Ti2GaC MAX phase (#194), Ge replacing C (GeC), substituted fraction x = 1/8; r2SCAN+D3(BJ); substitution energy 4.24 eV
SrAu4As2 (P42/mnm); r2SCAN; lattice constant a 8.200 Å; lattice constant c 4.318 Å
SrNi4In2 (I4/mcm), (101) surface, 8.3 Å film; mBEEF; density of states within about 0.2 eV of the Fermi level 0.772 states/eV per atom
tetragonal CsRu2As2 (#139), (101) facet, 3.9-Å-thick slab; r2SCAN+D3(BJ)-ATM; surface energy 1.22 J/m2
tetragonal VGeO4 (#109), (110) facet, 8.9-Å-thick slab; HSE06; surface energy 0.98 J/m2
WRh6Sn (P4/mmm), neutral W vacancy, 32-atom cell, from the pure elements; rev-vdW-DF2 (remark: doubtful: it includes the strain energy of another functional's geometry); formation energy 3.89 eV
TaSn4S6Se4 (P3m1), N substituting for S (site 6 of 6), 1 in 18; r2SCAN (remark: doubtful: it includes the strain energy of another functional's geometry); substitution energy 2.94 eV
monoclinic MgCd5Te6 (#3), neutral Cd-on-Te antisite defect (CdTe) (next to 4 Cd), relative to the pure elements, supercell of 24 atoms; LDA (remark: doubtful: it includes the strain energy of another functional's geometry); formation energy 2.97 eV
tetragonal V4Fe5Al (#123), (110) facet, 6.0-Å-thick slab; PBEsol; density of states within about 0.2 eV of the Fermi level 0.909 states/eV per atom; spin polarisation near the Fermi level -11.58 %; largest spin moment on one atom 0.364 μB
orthorhombic ScHfNi (#62), (001) facet, 11.4-Å-thick slab; mBEEF; density of states within about 0.2 eV of the Fermi level 0.909 states/eV per atom
monoclinic NbI5 (#14), S replacing I (SI) (site 2 of 5), substituted fraction x = 1/20; SOGGA (remark: doubtful: it includes the strain energy of another functional's geometry); substitution energy 0.94 eV
trigonal MoAlN2 (#156); PBEsol; lowest optical phonon at the zone centre (negative if imaginary) 164.9 cm⁻¹